A freestanding sheet of Nb2TaSe6 was studied in PBE, where its lattice constant a equals 3.493 Å, its lattice constant b equals 18.19 Å, its mean distance to the nearest neighbour equals 2.587 Å and its height between the outermost atoms equals 3.472 Å.